First-principles data

| Compound | Case | Functional | Remark | Binding-energy shift of the N 1s photoelectron peak relative to the N site bonded to 2 C and Zr in the gas-phase TDMAZ precursor [eV] | Initial-state effect on the N 1s XPS shift from N bound to 2 C and Zr in the free Zr(NMe2)4 molecule [eV] | Final-state component of the N 1s XPS shift relative to N with 2 C and Zr neighbors in gaseous tetrakis(dimethylamido)zirconium [eV] |
|---|---|---|---|---|---|---|
| (101) face of alpha-cristobalite SiO2 carrying 4.9 hydroxyls per square nanometre as single silanols | N atom (in C6H18N3O3Zr; bonded to 2 C and Zr; one of 3 alike) of the adsorbed product of the step O-Zr(NMe2)3* + O3 → O-Zr(NMe2)2(NMeCH2-OOOH)* (earlier: Zr(NMe2)4 binds at O-H and loses NMe2 as HNMe2), coverage 0.61 per nm² | r2SCAN ΔSCF on r2SCAN+rVV10 geometries | not checked against measurements; the product may have lower forms | 0.50 | 0.93 | -0.43 |